DFT results

With rev-vdW-DF2, we obtain for an ordered monolayer of the sulfonic acid C8H18O3S (R-SO3H → RSO3* + ½ H2, R = octyl) on bare Ni(111) (3.85 molecules per nm², 1 per cell) (remark: not checked against measurements; uncertain by about 0.2 μB) an adsorption-induced change in the spin magnetic moment of the ferromagnetic slab of 0.2 μB per molecule.